Relaxed structures from a DFT study of interstitial Ga near the interface of amorphous Al2O3 on amorphous InGa3Zn2O8

They can include metastable forms and reference structures, such as a clean host or a free molecule. Learned potentials proposed many of the starting structures, and made any amorphous part.

A periodic cell (Al52Ga30In10O158Zn20), relaxed in r2SCAN:
270
Lattice="11 0 0 0 11 0 0 0 25.3497" pbc="T T T"
O 7.871 9.353 0.199
Ga 8.326 3.909 0.287
O 0.286 9.898 0.293
In 2.514 3.877 0.426
Zn 7.557 0.293 0.642
Zn 3.612 0.645 0.684
O 5.589 7.174 0.659
Ga 5.532 5.218 0.936
Ga 9.585 9.074 0.934
Ga 3.43 7.327 1.005
O 3.678 5.451 1.131
O 8.951 5.477 1.107
O 5.824 3.173 1.187
In 10.991 6.185 1.248
O 1.513 7.719 1.191
O 8.983 2.818 1.624
O 3.01 2.266 1.661
Zn 10.927 2.856 1.723
O 3.286 10.073 1.721
O 0.364 0.979 1.784
Zn 1.435 9.682 1.927
O 6.276 0.32 2.12
O 8.991 10.541 2.111
O 0.796 4.46 2.296
O 9.865 7.771 2.325
Ga 6.036 2.052 2.597
O 6.011 5.493 2.762
Zn 8.3 6.358 2.768
O 3.942 7.797 2.761
O 7.26 7.981 3.034
Ga 10.278 0.349 3.177
Zn 8.695 3.582 3.343
Ga 5.631 7.27 3.312
Ga 2.82 1.984 3.444
Ga 3.846 9.845 3.447
In 7.296 9.998 3.429
O 0.367 9.802 3.611
O 4.651 2.497 3.841
O 0.977 6.723 3.833
O 7.262 2.359 3.948
Zn 4.798 4.534 3.881
Ga 1.28 4.821 4.046
Ga 10.703 8.037 3.97
O 2.828 0.316 4.115
O 9.979 1.855 4.266
O 8.7 5.193 4.296
Zn 2.821 7.129 4.332
O 5.437 9.772 4.353
O 1.745 2.949 4.529
O 3.126 5.199 4.626
O 8.682 10.639 4.899
O 2.996 8.905 5.026
O 5.191 7.216 5.13
Zn 1.609 10.286 5.151
Ga 8.299 1.461 5.253
Ga 5.505 2.394 5.547
O 5.914 4.216 5.583
O 9.994 7.922 5.627
Zn 10.671 2.938 5.828
O 0.516 4.71 5.777
Ga 4.704 8.872 5.959
O 6.662 1.11 6.167
In 7.801 4.968 6.228
Zn 4.808 5.833 6.347
O 8.753 2.832 6.504
In 2.435 3.833 6.473
O 4.036 2.413 6.681
Zn 10.725 6.279 6.652
In 9.072 9.489 6.676
O 0.503 10.227 6.679
O 4.575 10.472 6.966
O 7.028 9.087 7.124
O 0.931 2.471 7.362
O 9.18 5.657 7.529
O 1.317 7.035 7.482
Ga 6.353 10.777 7.507
O 6.306 5.988 7.597
Zn 1.419 0.58 7.698
O 3.629 5.064 7.659
O 4.223 8.062 7.712
Ga 0.785 8.709 7.824
O 8.664 0.179 8.055
Ga 4.391 1.908 8.405
In 7.989 2.238 8.493
O 10.028 8.799 8.493
Zn 2.919 6.711 8.607
Ga 3.836 9.788 8.602
O 6.076 1.21 8.736
In 6.178 7.787 8.739
O 3.084 0.715 8.798
Ga 5.404 4.821 8.902
O 2.018 9.461 8.906
Ga 0.305 2.743 9.118
O 7.076 4.009 9.091
Zn 8.697 5.181 9.356
O 0.213 0.836 9.473
O 9.611 3.217 9.535
O 5.535 9.74 9.505
O 4.426 3.297 9.615
Ga 9.549 10.919 9.723
O 1.539 3.93 9.786
O 4.733 6.345 9.789
O 7.721 7.193 10.039
Ga 9.433 7.875 10.026
Zn 1.857 0.068 10.289
O 10.164 6.239 10.281
O 8.201 1.018 10.53
Zn 6.277 0.269 10.569
O 2.224 6.887 10.715
Ga 3.011 3.316 10.781
O 9.732 9.485 10.951
In 0.741 5.352 11.206
O 2.999 9.88 11.242
O 2.485 1.691 11.45
Ga 4.087 6.32 11.549
In 9.146 2.566 11.665
Ga 2.22 8.392 11.873
O 3.275 4.611 12.042
Zn 7.474 6.403 11.969
O 0.007 3.423 12.1
O 5.443 0.861 12.192
O 8.272 4.463 12.151
O 10.574 0.65 12.296
O 5.677 5.937 12.381
Zn 3.709 0.182 12.502
Ga 1.128 1.528 12.731
Ga 10.302 9.833 12.711
O 3.57 7.618 12.879
O 8.164 7.972 12.95
O 0.659 8.48 12.966
Zn 4.805 4.448 13.301
O 0.501 5.696 13.274
O 2.046 0.051 13.521
O 8.295 1.842 13.646
Ga 6.387 1.421 13.685
O 6.245 3.339 13.756
Al 7.877 4.094 13.825
Al 0.134 4.063 13.857
O 1.214 2.674 14.095
Ga 7.136 8.778 14.143
Al 0.651 7.148 14.223
O 9.69 10.152 14.442
O 6.662 10.514 14.38
O 9.519 4 14.606
Al 3.785 7.54 14.659
O 7.487 5.617 14.794
Ga 9.371 0.974 14.925
O 4.239 5.738 14.921
O 2.109 6.847 15.137
O 5.771 7.732 15.1
O 3.396 9.281 15.152
Al 2.087 10.512 15.17
O 10.294 7.398 15.317
O 5.524 1.494 15.41
O 3.207 3.486 15.583
Al 5.866 5.881 15.61
Al 8.747 6.564 15.695
Al 1.571 2.571 15.839
O 0.774 4.34 15.814
Al 2.579 5.173 15.754
Al 9.957 9.103 15.944
O 8.164 8.344 15.973
O 0.694 9.72 16.019
Al 6.454 0.177 16.127
O 2.337 0.987 16.083
O 10.565 1.932 16.053
Al 4.725 2.862 16.234
O 8.254 0.344 16.294
Al 9.933 3.688 16.38
O 5.81 4.254 16.519
Al 4.036 9.295 16.814
O 5.683 9.782 16.788
O 8.213 3.011 16.91
O 9.086 5.305 16.922
Al 6.523 8.219 16.871
O 4.16 7.603 17.139
O 6.792 6.426 17.168
Al 7.383 4.525 17.309
O 2.6 5.347 17.534
Al 8.146 1.457 17.667
O 2.908 10.226 17.663
O 4.271 2.123 17.754
O 1.606 2.623 17.792
Al 1.17 9.677 17.757
Al 2.747 1.081 17.93
O 6.535 0.916 18.021
O 10.223 9.193 18.083
O 10.421 3.567 18.215
Al 2.892 6.969 18.162
O 1.457 8.013 18.238
Al 1.291 4.387 18.35
Al 0.032 1.887 18.539
O 0.933 0.25 18.585
O 0.242 5.797 18.629
O 6.947 8.483 18.575
O 9.45 0.999 18.708
Al 9.581 5.112 18.938
Al 7.345 6.786 18.998
Al 10.831 7.49 18.985
O 7.604 4.815 19.063
O 9.091 6.902 19.123
Al 5.229 1.582 19.162
Al 9.554 10.341 19.36
O 4.677 9.257 19.631
O 3.436 0.936 19.684
Al 6.405 9.756 19.731
O 3.481 6.753 19.799
O 1.962 4.252 20.083
O 6.009 6.393 20.123
O 6.102 2.853 20.177
O 8.077 10.169 20.24
O 0.573 1.925 20.26
Al 1.071 0.178 20.472
O 5.808 0.397 20.462
Al 6.22 4.639 20.538
Al 4.886 7.746 20.611
O 2.149 9.733 20.604
Al 3.814 10.458 20.627
O 9.878 4.745 20.665
O 0.252 7.515 20.719
O 10.536 10.333 20.795
Al 3.005 5.465 20.866
Al 1.405 3.032 21.261
O 6.38 8.705 21.347
O 4.447 4.563 21.387
Al 6.703 1.677 21.522
Al 0.119 5.835 21.548
Al 1.792 8.16 21.557
O 3.662 8.176 21.901
Al 7.747 9.639 21.917
O 8.379 2.362 21.951
O 7.287 4.87 22.024
O 1.865 6.24 21.965
Al 8.967 4.212 22.096
O 1.099 0.429 22.276
O 2.771 2.455 22.281
O 0.467 3.956 22.399
O 3.999 10.929 22.437
Al 10.726 10.218 22.61
O 7.078 0.118 22.735
Al 4.237 3.362 22.666
O 5.719 2.424 22.838
O 9.855 5.975 22.825
O 9.197 9.077 22.755
Al 2.578 0.818 23.042
O 0.905 8.853 23.059
O 5.094 6.385 23.343
Al 6.662 5.758 23.426
Al 4.273 7.88 23.496
Al 5.444 10.799 23.492
Al 8.788 1.749 23.574
Al 9.336 7.468 23.558
O 10.076 0.555 23.918
O 9.334 3.594 23.944
O 7.647 7.128 23.987
Al 0.109 3.969 24.083
O 5.489 9.114 24.055
O 4.13 3.482 24.428
O 2.961 8.015 24.646
O 2.173 0.54 24.699
Al 5.764 2.558 24.756
O 6.714 4.596 24.816
Al 1.132 8.401 24.798
O 5.169 0.833 24.89
O 7.582 1.921 24.867
O 0.973 5.181 24.987
O 10.346 7.703 24.993
Al 6.654 8.191 25.044
O 0.601 2.61 25.111
Al 0.479 0.753 25.269

A periodic cell (Al104Ga61In20O316Zn40, charge +3), relaxed in HSE06:
541
Lattice="11 11 0 -11 11 0 0 0 25.3497" pbc="T T T"
O -3.145 9.351 0.233
O 7.859 9.37 0.192
Ga -2.667 3.928 0.268
O 0.285 9.912 0.298
Ga -2.676 14.92 0.253
O 0.274 20.909 0.272
In 2.524 3.888 0.391
In 2.548 14.895 0.383
O 5.567 7.174 0.57
Zn -3.527 11.276 0.608
Zn 7.472 11.3 0.612
O -5.385 7.187 0.726
Zn -7.397 11.657 0.671
Zn 3.614 11.692 0.682
Ga -1.423 9.093 0.935
Ga -5.461 16.242 0.908
Ga 5.536 16.239 0.949
Ga -1.422 20.097 0.908
Ga 3.436 7.319 0.977
Ga 3.437 18.335 0.985
O 3.684 5.449 1.119
O -2.058 5.492 1.118
O -2.054 16.489 1.078
O 3.68 16.466 1.116
In -0.031 6.2 1.229
O 1.516 7.719 1.19
O -5.156 14.198 1.179
O 5.807 14.197 1.192
In -0.019 17.199 1.212
O 1.51 18.721 1.169
O -2.005 2.856 1.613
O -8.004 13.297 1.646
O -1.999 13.851 1.601
Zn -0.061 2.894 1.673
O 3.283 10.123 1.734
O 2.984 13.318 1.676
Zn -0.051 13.897 1.661
O 0.356 1.009 1.752
O -7.735 10.118 1.754
O 0.362 12.013 1.763
Zn -9.576 9.672 1.894
Zn 1.444 9.686 1.907
O -2.015 10.538 2.139
O 8.98 10.548 2.11
O -4.717 11.345 2.159
O 6.271 11.373 2.154
O 0.743 4.506 2.329
O -1.135 7.791 2.33
O 0.719 15.508 2.339
O -1.134 18.788 2.297
Ga -4.946 13.083 2.585
Ga 6.025 13.106 2.616
O 3.962 7.808 2.723
O -4.996 16.529 2.734
Zn -2.704 17.405 2.705
O -5.027 5.51 2.794
Zn -2.709 6.389 2.762
O -7.079 7.815 2.757
O 7.244 8.014 2.991
O -3.752 7.981 3.126
Ga -0.716 11.383 3.13
Ga 10.269 11.392 3.121
Zn -2.308 3.625 3.315
Ga -5.397 7.289 3.322
Ga 5.634 7.294 3.308
Zn -2.309 14.624 3.286
Ga 3.862 9.921 3.437
In -3.721 9.997 3.43
In 7.295 10.018 3.399
Ga -8.182 13.006 3.419
Ga -7.163 9.882 3.462
Ga 2.799 13.042 3.458
O 0.37 9.841 3.603
O 0.338 20.832 3.58
O -6.349 13.536 3.81
Zn -6.244 15.563 3.805
O 0.952 6.753 3.903
O 4.632 13.552 3.867
Zn 4.753 15.585 3.917
O 0.949 17.756 3.881
Ga -0.322 19.07 3.946
Ga -0.302 8.087 3.959
O -3.738 13.419 3.95
O 7.247 13.437 3.958
Ga 1.267 4.853 4.056
O -8.147 11.366 4.143
O 2.857 11.378 4.132
Ga 1.225 15.859 4.072
Zn 2.81 7.164 4.242
O -1.035 1.847 4.273
O -2.314 5.222 4.303
O 5.442 9.791 4.339
O -1.035 12.827 4.302
O -2.304 16.229 4.252
Zn 2.797 18.151 4.304
O -5.585 9.756 4.376
O 1.765 2.98 4.521
O 3.127 5.239 4.625
O 1.71 13.974 4.571
O 3.073 16.215 4.685
O -2.395 10.641 4.938
O 8.582 10.683 4.926
O -8.056 8.933 5.025
O 3.004 8.928 4.973
O 5.244 7.238 5.134
Zn -9.433 10.339 5.091
Zn 1.622 10.312 5.11
O -5.888 7.221 5.154
Ga -2.721 12.473 5.223
Ga 8.263 12.513 5.232
Ga -5.506 13.437 5.501
O -5.101 15.253 5.548
O -0.957 8.013 5.648
Ga 5.44 13.457 5.58
O 5.87 15.267 5.638
O -1.06 18.958 5.595
Zn -0.337 2.926 5.826
O 0.519 4.702 5.795
Zn -0.298 13.91 5.811
O 0.458 15.72 5.804
Ga 4.689 8.895 5.904
Ga -6.394 8.86 5.959
O -4.379 12.125 6.11
In -3.205 15.962 6.112
In -3.228 4.979 6.19
O 6.628 12.207 6.199
Zn 4.794 5.829 6.298
In 2.421 3.806 6.446
Zn 4.775 16.875 6.432
O -2.264 2.865 6.507
O -2.312 13.846 6.532
In 2.404 14.922 6.502
Zn -0.282 6.308 6.583
In 9.045 9.545 6.641
Zn -0.351 17.315 6.627
O 0.475 21.272 6.629
In -1.959 9.507 6.67
O 0.618 10.311 6.711
O -6.938 13.447 6.686
O 3.986 13.475 6.739
O 4.538 10.483 6.948
O -6.474 10.457 6.979
O 6.998 9.148 7.11
O -3.952 9.143 7.228
O 0.933 2.454 7.379
Ga -4.71 10.803 7.4
O 0.899 13.533 7.442
O -1.869 5.747 7.465
O 1.233 7.078 7.543
Ga 6.303 10.829 7.453
O -1.929 16.655 7.509
O 1.261 18.033 7.477
O 3.581 5.083 7.627
O 4.218 8.06 7.637
O -4.741 6.009 7.689
Zn -9.582 11.552 7.737
Zn 1.487 11.691 7.681
O -4.727 16.866 7.672
Ga 0.78 19.733 7.711
O -6.826 8.058 7.792
Ga 0.825 8.794 7.807
O 3.58 16.115 7.755
O -2.176 11.212 8.03
O 8.661 11.211 8.082
Ga -6.595 12.892 8.386
O -0.972 19.772 8.366
O -0.927 8.929 8.527
Ga 4.365 12.95 8.453
In -2.907 13.136 8.476
In 7.942 13.238 8.47
Zn 2.858 6.761 8.561
In 6.125 7.822 8.613
Ga -7.191 9.79 8.633
Ga 3.832 9.792 8.577
O -4.849 12.264 8.676
Zn 2.799 17.71 8.725
In -4.875 7.808 8.794
O -9.035 9.561 8.798
O 3.077 11.725 8.822
O 6.036 12.197 8.754
O -7.881 11.728 8.857
Ga -5.82 15.888 8.875
O 2.064 9.41 8.97
Ga 5.361 15.841 8.971
Ga 0.26 2.723 9.11
O -3.961 3.997 9.107
Zn -2.311 5.134 9.226
Ga 0.315 13.777 9.206
Zn -2.336 16.165 9.313
O 0.183 0.857 9.536
O -1.431 3.211 9.519
O 5.448 9.713 9.54
O -5.515 9.752 9.542
O -1.447 14.238 9.525
O -6.646 14.292 9.587
Ga -1.377 10.827 9.697
O 0.205 11.896 9.679
O 4.383 14.313 9.672
O 1.478 3.909 9.825
O 4.567 6.411 9.769
Ga 9.511 10.969 9.752
O -4.165 15.248 9.762
Ga -1.542 7.876 9.929
O 1.524 14.972 9.896
Ga -1.543 18.947 9.892
O -6.215 6.315 10.002
O -3.259 7.277 9.994
O -3.35 18.592 9.982
Zn -9.185 11.006 10.296
Zn 1.91 11.083 10.321
O -1.062 17.263 10.334
O -0.956 6.207 10.351
Zn -4.673 11.217 10.512
O -2.744 11.96 10.52
Zn 6.204 11.265 10.589
O 8.155 12.018 10.575
O 1.969 17.922 10.653
Ga 2.933 3.226 10.758
O 2.136 6.826 10.794
Ga 3.009 14.386 10.895
O -1.181 20.501 10.879
O -1.228 9.437 10.997
In 0.648 5.311 11.198
O -8.092 9.759 11.243
In 0.583 16.442 11.214
O 2.915 9.859 11.359
Ga 3.99 6.303 11.532
O -8.618 12.644 11.473
O 2.438 12.734 11.536
Ga -4.444 15.498 11.574
In -1.927 2.541 11.691
In -1.72 13.443 11.691
Zn -3.216 6.262 11.793
Zn 7.219 7.423 11.839
Ga 4.4 17.357 11.814
Ga 2.149 8.348 11.907
Ga 2.111 19.284 11.916
O 3.398 4.541 11.975
O -5.671 11.944 11.997
O -0.092 3.385 12.114
O 5.859 6.112 12.073
O -0.025 14.581 12.094
O 3.589 15.644 12.128
O -2.809 4.411 12.214
O -2.732 15.272 12.16
O 5.403 11.838 12.252
Zn -7.329 11.078 12.431
O -0.594 0.602 12.51
O -4.957 6.914 12.454
Zn 3.681 11.138 12.585
Ga 1.043 1.396 12.782
Ga -1.166 9.059 12.829
Ga -0.969 20.703 12.78
O 3.582 7.561 12.874
O 8.235 8.541 12.95
O -0.653 12.046 12.875
Ga 1.139 12.483 12.875
O -2.53 7.821 12.991
O 0.606 8.274 12.978
O 3.455 18.51 12.968
O 0.548 19.466 13.032
O -5.039 14.583 13.188
O 0.683 5.55 13.272
O 0.492 16.746 13.319
Ga -4.775 12.706 13.358
O -8.941 11.008 13.53
Ga -4.277 8.263 13.563
O 2.004 11.014 13.608
Zn 4.101 4.132 13.698
Ga 6.302 12.486 13.747
O -2.974 13.069 13.688
O 6.108 14.407 13.746
Al 0.13 3.985 13.845
O -4.418 10.079 13.803
O 8.212 12.979 13.75
Zn 4.314 15.055 13.817
Al -3.176 4.019 13.907
Al -2.997 14.995 13.893
Al 0.202 15.095 13.866
O 1.405 13.804 14.049
O 1.267 2.644 14.061
Al 0.748 6.99 14.228
Al 0.579 18.169 14.311
Ga 7.244 8.978 14.41
O -1.265 10.017 14.387
O 6.63 10.653 14.471
O -1.449 4.058 14.644
O 9.637 10.137 14.597
Ga -1.511 11.926 14.643
O -1.4 14.936 14.611
Al 3.832 7.537 14.655
O -3.44 16.593 14.676
Al -7.307 7.514 14.805
O -3.518 5.557 14.868
O 4.291 5.737 14.903
Ga 9.328 11.975 14.946
O 5.797 7.725 15.025
O 4.22 16.748 14.984
O -5.152 7.656 15.146
O -7.542 9.303 15.117
O -5.446 12.399 15.087
O 2.186 6.804 15.18
O 3.381 9.244 15.175
Al -8.881 10.485 15.177
O 2.036 17.84 15.228
O -0.623 7.259 15.251
Al 2.05 10.475 15.265
O 3.349 3.465 15.434
Al -4.494 10.858 15.357
O -0.784 18.384 15.42
O 5.481 12.562 15.487
Al -5.046 16.828 15.481
O 3.29 14.509 15.559
Al -5.138 5.875 15.699
Al -2.188 6.494 15.704
Al 1.497 2.505 15.836
O 0.885 4.303 15.83
Al 2.581 5.15 15.83
Al -0.976 8.972 15.817
Al 1.54 13.545 15.836
O 0.819 15.316 15.84
Al 2.519 16.179 15.83
Al -2.336 17.549 15.839
O -2.89 11.35 15.939
O -0.408 12.885 15.911
O -0.406 1.952 16.009
O 8.085 8.343 16.035
O 0.756 20.68 16.028
O -2.615 8.237 16.101
O 0.667 9.669 16.108
O -8.612 11.989 16.057
O 2.338 11.989 16.101
Al -6.178 13.71 16.145
Al -1.014 20.103 16.077
Al 6.425 11.261 16.232
O 8.232 11.406 16.347
O -5.071 15.118 16.282
Al -1.068 3.685 16.42
Al 4.736 13.878 16.395
Al -1.096 14.556 16.392
O -5.192 9.811 16.557
O 5.81 15.268 16.619
Al -4.266 8.26 16.769
Al -6.846 9.321 16.769
Al 4.03 9.309 16.83
O 5.678 9.792 16.792
O -2.765 3.033 16.933
Al 6.341 8.133 16.927
O -2.832 13.849 16.94
O -1.953 16.163 16.893
O -1.868 5.292 16.973
O -6.93 7.61 17.004
O -4.174 17.343 17.055
O -4.183 6.442 17.212
O 4.307 7.619 17.185
Al -3.613 15.389 17.31
Al -3.587 4.557 17.36
Al -2.937 12.199 17.503
O 2.688 5.314 17.577
O -8.012 10.215 17.621
O 2.628 16.327 17.581
O 2.879 10.211 17.651
Al 8.149 12.497 17.724
O -6.559 13.009 17.668
O 1.684 2.608 17.773
O 1.574 13.612 17.784
Al 1.252 20.661 17.756
Al 1.153 9.621 17.868
Al -8.184 12.056 17.911
O 4.204 13.139 17.857
O 6.506 12 18.018
Al 2.704 12.055 17.987
O -0.783 20.196 18.028
O -0.514 3.544 18.222
Al 3 6.952 18.204
O -0.63 14.487 18.207
Al 2.911 17.979 18.157
O 1.454 18.994 18.24
O 1.556 7.947 18.252
O -0.635 9.125 18.323
O -4.368 11.62 18.344
Al 1.32 4.374 18.384
Al 1.31 15.354 18.371
O -4.003 8.572 18.495
O -1.547 11.825 18.512
Al 0.086 1.869 18.556
O 0.267 5.774 18.649
O 6.876 8.39 18.59
O -10.009 11.234 18.562
O 0.977 11.263 18.619
Al -0.009 12.833 18.557
O 0.23 16.74 18.575
O 9.488 11.999 18.708
Al -1.421 16.054 18.913
Al -1.406 5.114 18.983
Al -3.626 6.872 18.991
Al -0.125 7.465 19.04
O -3.421 15.79 19.034
Al -3.644 17.726 19.008
O -1.899 17.861 19.012
Al -0.154 18.436 18.959
O -3.357 4.792 19.102
O -1.886 6.889 19.162
Al -5.741 12.562 19.227
Al 5.202 12.568 19.233
Al 9.581 10.329 19.339
Al -4.531 10.06 19.419
Al -1.455 10.283 19.425
O -6.192 9.33 19.611
O -7.498 11.951 19.64
O 4.676 9.236 19.663
O 3.448 11.861 19.73
O 3.559 6.719 19.838
Al 6.404 9.718 19.756
O 3.528 17.801 19.774
O 1.999 4.243 20.099
O -4.957 6.424 20.078
O 1.986 15.266 20.085
O 6.047 6.366 20.157
O 8.104 10.095 20.193
O -4.885 13.85 20.187
O 6.078 13.873 20.197
O 0.641 1.905 20.254
O -2.96 10.135 20.269
O 0.548 12.944 20.268
Al -9.887 11.154 20.468
Al 1.049 11.195 20.511
O 5.899 11.399 20.456
Al 6.245 15.674 20.523
Al -6 7.826 20.622
O 2.071 9.704 20.591
O -8.774 9.752 20.581
O -5.25 11.421 20.61
Al -4.787 15.618 20.582
O -1.13 15.755 20.648
O -1.09 4.721 20.7
Al 4.928 7.725 20.673
Al 3.746 10.358 20.677
Al -7.085 10.487 20.656
O 0.262 18.5 20.68
O 0.264 7.476 20.768
Al 3.044 16.51 20.844
O -0.427 21.312 20.761
Al 3.03 5.455 20.903
O -0.509 10.418 20.86
Al 1.436 3.022 21.273
Al 1.411 14.05 21.255
O 4.458 4.532 21.41
O 6.399 8.71 21.363
O 4.471 15.607 21.391
Al 6.717 12.701 21.516
Al 0.134 16.835 21.539
Al 1.828 19.162 21.528
Al 0.152 5.805 21.596
Al 1.77 8.156 21.592
O -4.641 8.578 21.565
Al -4.284 12.675 21.568
O -7.313 8.18 21.876
O 3.65 8.271 21.893
Al -3.317 9.598 21.924
Al 7.768 9.657 21.905
O 8.377 13.387 21.946
O 1.879 17.258 21.933
O -3.723 4.901 22.034
O 1.907 6.252 21.992
O -2.613 13.364 21.956
O -3.698 15.862 22.033
Al -2.056 4.236 22.109
Al -2.018 15.215 22.097
O -9.895 11.411 22.265
O 1.117 11.436 22.296
O -8.21 13.419 22.278
O 2.778 13.481 22.27
O 0.546 3.986 22.41
O 4.005 10.951 22.435
O 0.466 14.983 22.38
O -7.002 10.912 22.483
Al -0.299 10.23 22.645
Al 4.256 14.379 22.643
Al -0.261 21.21 22.592
O 7.117 11.135 22.735
Al -6.757 14.329 22.674
O -1.785 20.086 22.734
O -1.822 9.078 22.761
O -3.896 11.121 22.779
O 5.718 13.412 22.837
O -1.134 16.984 22.806
O -1.128 5.965 22.854
O -5.266 13.428 22.863
Al -8.426 11.792 23.046
Al 2.593 11.85 23.044
O 0.915 19.844 23.029
O 0.889 8.864 23.075
O 5.123 6.475 23.199
Al -4.352 5.782 23.439
Al -4.338 16.791 23.4
O -5.924 6.393 23.451
Al -6.709 7.915 23.48
Al 4.274 7.94 23.486
Al -5.54 10.798 23.511
Al 5.463 10.848 23.474
Al -1.652 18.477 23.536
Al -1.67 7.474 23.558
Al -2.22 12.736 23.573
Al 8.78 12.749 23.561
O -1.657 3.601 23.93
O -0.92 11.563 23.928
O 10.08 11.568 23.892
O -1.657 14.602 23.934
O -3.343 7.118 24.028
O 5.491 9.162 24.043
O -3.343 18.152 23.962
Al 0.109 3.986 24.073
O -5.532 9.138 24.132
Al 0.114 14.975 24.066
O -6.866 14.486 24.425
O 4.137 14.479 24.407
O -8.033 8.04 24.637
O 2.958 8.021 24.637
O -8.836 11.544 24.699
O 2.188 11.564 24.7
O -4.287 4.596 24.82
Al 1.124 8.411 24.804
Al -5.224 13.57 24.758
Al 5.777 13.588 24.753
O -4.299 15.63 24.795
Al 1.139 19.409 24.773
O -5.799 11.839 24.918
O 5.201 11.849 24.903
O -3.41 12.947 24.874
O 7.588 12.946 24.863
O 0.97 5.177 25.008
O -0.658 7.719 25
Al 6.654 8.214 25.004
O 0.979 16.167 24.994
O -0.649 18.717 24.971
O 0.609 2.623 25.086
Al -4.352 8.183 25.057
O 0.618 13.619 25.082
Al 0.468 0.766 25.242
Al 0.489 11.767 25.252
